Computed values

[MACE-MPA-0 (machine-learned potential)] Nb₂Ir₃ (space group Immm) (remark: without LO-TO splitting): highest Γ-point phonon frequency = 191 cm-1
[HSE06] In₂Al₃As₃Bi₂ (space group R3m), lattice parameters set to In₂Al₃As₃Sb₂ values: N(E) within ~0.2 eV of E_F = 0.041 states/eV per atom
[Stillinger-Weber (force field)] Hg₅S₂SeTe₂ (space group R3m): softest optical mode frequency at q = 0 (negative if unstable) = 24.66 cm-1
[HSE06] Sc₄Zr₂Al₂ON (space group I4/mmm) (remark: without LO-TO splitting): highest Γ-point phonon frequency = 562 cm-1